Simulation summary

clean rutile SnO₂ (110) surface, ordered monolayer of the phosphonic acid C6H6F9O3P (R-PO(OH)2 → RPO3H* + H*, R = 1H,1H,2H,2H-perfluorohexyl, H* on a surface anion), 2.33 molecules per nm², 1 per cell by BEEF-vdW on rev-vdW-DF2 geometries (remark: not checked against measurements; sensitive to the slab's thickness; protons moved, so the layer isn't quite the equation's product) → SAM formation energy per molecule vs the unfunctionalized surface and gas-phase precursor (negative if exothermic) -3.58 eV
Si(111), with one H on each top Si atom, ordered monolayer of the alkene C9H10 (Si-H* + R-CH=CH2 → Si-CH2CH2R*, R = benzyl), 3.13 molecules per nm², 2 per cell by rev-vdW-DF2 (remark: not checked against measurements) → SAM formation energy per molecule vs the unfunctionalized surface and gas-phase precursor (negative if exothermic) -1.80 eV, monolayer formation energy per unit area from the uncoated surface and the gas (negative if favourable) -5.6 eV/nm²
bare W(110), ordered monolayer of the phosphonic acid C18H39O3P (R-PO(OH)2 → RPO3H* + ½ H2, R = octadecyl), 4.72 molecules per nm², 1 per cell by r²SCAN+rVV10 on rev-vdW-DF2 geometries (remark: not checked against measurements) → SAM formation energy per molecule vs the unfunctionalized surface and gas-phase precursor (negative if exothermic) -4.54 eV, substrate work function before coating 5.02 eV
unfunctionalized NiAl(110), ordered monolayer of the thiol C4H10S (R-SH → RS* + ½ H2, R = butyl), 4.33 molecules per nm², 1 per cell by BEEF-vdW on rev-vdW-DF2 geometries (remark: not checked against measurements) → SAM formation energy per molecule vs the unfunctionalized surface and gas-phase precursor (negative if exothermic) -1.01 eV, substrate work function before coating 4.93 eV
bare Rh(111), ordered monolayer of the amine C8H19N (R-NH2 → RNH2*, R = octyl), 4.6 molecules per nm², 2 per cell by r²SCAN+rVV10 on rev-vdW-DF2 geometries (remark: not checked against measurements) → SAM formation energy per molecule vs the unfunctionalized surface and gas-phase precursor (negative if exothermic) -1.74 eV, substrate work function before coating 5.25 eV
unfunctionalized AlN(101̄0), ordered monolayer of the thiol C6H5F9S (R-SH → RS* + H*, R = 1H,1H,2H,2H-perfluorohexyl, H* on a surface anion), 3.24 molecules per nm², 1 per cell by optB88-vdW on rev-vdW-DF2 geometries (remark: not checked against measurements) → SAM formation energy per molecule vs the unfunctionalized surface and gas-phase precursor (negative if exothermic) -3.80 eV
pristine (0001) facet of Ti, ordered monolayer of the thiol C12H26S (R-SH → RS* + ½ H2, R = dodecyl), 3.85 molecules per nm², 2 per cell by rev-vdW-DF2 (remark: not checked against measurements; r2SCAN+rVV10's magnetism here may be an artefact; without spin, though the layer may be magnetic) → SAM formation energy per molecule vs the unfunctionalized surface and gas-phase precursor (negative if exothermic) -3.80 eV, monolayer formation energy per unit area from the uncoated surface and the gas (negative if favourable) -14.6 eV/nm²
unfunctionalized RuAl(110), ordered monolayer of the carboxylic acid C12H25NO2 (R-COOH → RCOO* + ½ H2, R = 11-aminoundecyl), 3.19 molecules per nm², 2 per cell by rev-vdW-DF2 (remark: not checked against measurements; r2SCAN+rVV10's magnetism here may be an artefact) → SAM formation energy per molecule vs the unfunctionalized surface and gas-phase precursor (negative if exothermic) -2.20 eV, monolayer formation energy per unit area from the uncoated surface and the gas (negative if favourable) -7.0 eV/nm², substrate work function before coating 4.95 eV